1. monoclinic HfO₂, Mg_Hf-N_O associate, charge +2, spin 1/2, on the O site with 3 Hf at a mean 2.08 Å, about C1 symmetry, nucleus: Hf with 7 O at 2.07 to 2.26 Å, 3.31 Å from the atom with the most spin: HSE06 hybrid DFT net unpaired spin inside the atomic Voronoi polyhedron 0.009 electrons, Ns↑ − Ns↓ in the atom's PAW sphere 0.001 electrons, local p-channel spin population (PAW-sphere projection) 0.001 electrons, d contribution to the site's PAW-sphere spin magnetisation 0.006 electrons
2. diamond cubic Si in Fd-3m, Co on Si's site, charge 0, spin 1/2, about C3v symmetry, nucleus: Si with 1 Co at 2.33 Å and 3 Si at 2.34 to 2.38 Å, 2.33 Å from the atom with the most spin, mean of 3 alike: DD-PBE0 on HSE06 geometries (remark: not fully relaxed; may be spin-contaminated) net unpaired spin inside the atomic Voronoi polyhedron -0.042 electrons